Calculated properties

HSE06 run on Ag₂SrS₂ (I4₁/amd) finished: lattice constant a = 6.160 Å, lattice constant c = 12.81 Å, density = 5.023 g/cm³, mean distance to the nearest neighbour = 2.504 Å
r2SCAN run on GaAlNi₃Ta (Pmmm) finished: lattice constant a = 2.854 Å, lattice constant b = 5.643 Å, lattice constant c = 9.341 Å, density = 10.02 g/cm³, mean distance to the nearest neighbour = 2.491 Å
r2SCAN run on ZnBa₃As₂O (P4/mmm), at 0.5 GPa finished: lattice constant a = 4.640 Å, lattice constant c = 10.66 Å, density = 4.652 g/cm³, mean distance to the nearest neighbour = 2.523 Å, shortest distance from As to its first shell of neighbours = 2.270 Å, longest distance from As to its first shell of neighbours = 2.270 Å
HSE06 run on Ta₂SrO₆ (C2/m), +1.5% equibiaxial strain in (100) finished: lattice constant a = 9.941 Å, lattice constant b = 3.923 Å, lattice constant c = 7.699 Å, density = 6.679 g/cm³, mean distance to the nearest neighbour = 1.953 Å, shortest distance from Ta to its first shell of neighbours = 1.817 Å